First-principles data

ωB97M-V//PBE0-D3(BJ) gives the gas-phase reaction GaMe2Cl + H2O → GaMeCl(OH) + CH4 (remark: not checked against measurements) a reaction enthalpy at 298 K of -68.6 kJ mol⁻¹, a ΔrG (298 K, 1 bar) of -64 kJ mol⁻¹, a ΔrG (500 K, 1 bar) of -62 kJ mol⁻¹ and a ΔrG (700 K, 1 bar) of -60 kJ mol⁻¹.
r2SCAN on rescaled PBEsol geometries predicts that a free-standing (100) slab, 0.69 nm thick, of Co (No. 225) (number of atomic layers: 4, T: 300 K, transport axis: [001]) (remark: not checked against measurements; a lower magnetic state may have been missed) has a Sharvin conductance per unit width with EF shifted by -0.2 eV of 11.9 G₀/nm, a Sharvin conductance per unit width with EF shifted by -0.1 eV of 11.6 G₀/nm, a Sharvin conductance per unit width with EF shifted by +0.1 eV of 12.6 G₀/nm and a Sharvin conductance per unit width with EF shifted by +0.2 eV of 12.6 G₀/nm.
DFT-r2SCAN predicts that interstitial C diffusion in V (No. 229) (highest saddle point along the three-dimensional migration path, C with 8 V in its first coordination shell) (remark: run without spin, though r2SCAN would give the crystal moments) has a C Bader charge of -1.76 e and a Bader atomic volume of carbon of 10.9 Å³.
DFT-r2SCAN predicts that a Ga atom (bonded to 4 O; 3.47 Å from the defect) at an O vacancy (charge +2; the missing O was bonded to 1 In and 3 Zn; nearest metals Zn at 2.0 Å, Zn at 2.1 Å, In at 2.3 Å, Zn at 2.6 Å and In at 3.2 Å) in glassy InGaZnO₄ (remark: not checked against measurements; a learned potential made the glass; without the cell's charged background, about 0.2 eV higher per unit of positive charge; with the core hole its sign may differ) has an initial-state Ga 1s binding energy relative to the average for gallium in the defect-free film of -0.02 eV and an initial-state Ga 1s core-level binding energy shift relative to the same atom in the defect-free structure of -0.01 eV.
r2SCAN on HSE06 geometries gives a vacancy of N next to interstitial H in β-Si3N4 (P63/m) (charge -1, spin 1/2, on the N site with 3 Si at a mean 1.74 Å, about C1 symmetry, nucleus: Si with 3 N at 1.79 to 1.82 Å, 2.79 Å from the atom with the most spin) (remark: this charge is never the stable one) a spin density integrated over the atom's Voronoi cell of 0.130 electrons.
ωB97X-D3(BJ) gives gaseous SeO2F2 (name: difluorodioxoselenium) a Se Hirshfeld charge of 0.79 e, a Hirshfeld atomic charge of each O of -0.29 e and a Hirshfeld atomic charge of each F of -0.10 e.
transition-state theory on optB88-vdW//r2SCAN+rVV10 predicts that the reaction [C2H5O]* + Ru(PhEt)(Et-chd) → [C2H5O]Ru(PhEt)* + Et-chd (Ru(PhEt)(Et-chd) = (1-ethyl-1,4-cyclohexadiene)(ethylbenzene)ruthenium) at a full inhibitor layer of ethanol (bound by EtOH → C2H5O* + ½ H2; 6.7 per nm²) on clean TiN(100) surface (1.78 nm² supercell, gas pressure 10 Pa) (remark: not checked against measurements; from a constrained structure, not a true saddle; with estimated vibrations) has a log10 of the probability of reaction per gas-surface collision at 250 °C of -55.4.
detailed balance with unit sticking on rev-vdW-DF2 predicts that CH2CCH2 adsorbed on Al-terminated RuAl(100) (remark: this method missed its lab check on binding energies) has a log10 of the desorption rate constant in s⁻¹ at 200 °C of -0.8, a log10 of the desorption rate constant in s⁻¹ at 300 °C of 2.4 and a log10 of the desorption rate constant in s⁻¹ at 400 °C of 4.6.
binary-encounter-Bethe (BEB) theory on Hartree-Fock orbitals with an ωB97M-V threshold gives gaseous In(OiPr)3 (name: triisopropoxoindium) (remark: not checked against measurements) a kiz (Maxwellian, Te = 2 eV) of 6.5e-16 m³/s, a kiz (Maxwellian, Te = 3 eV) of 5.3e-15 m³/s, a kiz (Maxwellian, Te = 5 eV) of 3.6e-14 m³/s and a kiz (Maxwellian, Te = 10 eV) of 2e-13 m³/s.
optB88-vdW//r2SCAN+rVV10 predicts that the reaction O-H* + Zr(NMe2)4 → O-Zr(NMe2)3* + HNMe2 (Zr(NMe2)4 = tetrakis(dimethylamido)zirconium) on methylated amorphous SiO2 (a model of SiOCH), with 2.8 Si-CH3 and 1.4 OH per nm² (1.45 nm² cell) (remark: not checked against measurements; one patch of a glass that a learned potential made; the slab may have a lower form) has a ΔE_rxn (separated reactants → adsorbed products) of -2.56 eV, an overall reaction energy, separated reactants to separated products of -1.79 eV and an energy cost of desorbing the volatile by-product of 0.78 eV.
ωB97M(2)//PBE0-D3(BJ) predicts that the gas-phase reaction AlEt2Cl + HF → AlEt2F + HCl (remark: not checked against measurements; the saddle lies below the separated products; the reactants first form a complex; the barrier from the reactants' complex may be much higher) has a HTS − ΣH(separated reactants) at 298 K, one step of -34.3 kJ mol⁻¹.
DFT-HSE06 predicts that the Ag_Si–Hᵢ center in diamond cubic Si (No. 227) (net magnetization 1 μB (q = -1), 0 μB (q = -2)) (remark: one charge would lose its carrier to a band; this level is far from its measurements; such energies were too low in their lab check) has a vertical optical transition energy for electron ionization at q = -2 of 0.11 eV and a classical (Franck-Condon) emission energy for radiative hole capture at charge -2 of 1.03 eV.
B2GP-PLYP-D3(BJ)//ωB97X-D3(BJ) gives the gas-phase dissociation MoMeF5 → MoMeF4 + F (remark: not checked against measurements) a BDE at 0 K of 3.22 eV.
LAK on r2SCAN geometries gives an O atom (bonded to 1 In and 3 Zn; 3.38 Å from the defect) at an O vacancy (charge +2; the missing O was bonded to 1 In and 3 Zn; nearest metals Zn at 2.0 Å, Zn at 2.2 Å, Zn at 2.5 Å, In at 2.6 Å and Zn at 3.4 Å) in a-InZnO (In:Zn = 1:1) (remark: such values missed their lab check; a learned potential made the glass) a ¹⁷O quadrupolar coupling constant C_Q of 2.40 MHz.
harmonic transition-state theory on r2SCAN+rVV10//rev-vdW-DF2 gives the reaction Ta(N(CH3)2)4(NH)* → Ta(HN(CH3)2)(N(CH3)2)3N* on N-terminated ε-TaN(10-11) (remark: the same calculation in rev-vdW-DF2 missed its lab check on barriers) a log10 of the forward rate constant in s⁻¹ at 200 °C of 5.9, a log10 of the forward rate constant in s⁻¹ at 300 °C of 7.1, a log10 of the forward rate constant in s⁻¹ at 400 °C of 8.0 and a log10 kr (s⁻¹) for the reverse reaction at 300 °C of 6.2.
ωB97M-V/C-PCM//B3LYP-D4 gives the cleavage of the Si–O bond by HCl in water for the Si(OH)₃-OSiH₃ cluster model of SiO₂ (explicit solvation by 3 extra waters, 1 molar etchant in preassociated form, associative channel) (remark: this method missed its lab check; a structure keeps a stray imaginary mode) a Gibbs free energy of the intermediate (adduct) relative to the separated reactants at 25 °C of 75.2 kJ mol⁻¹.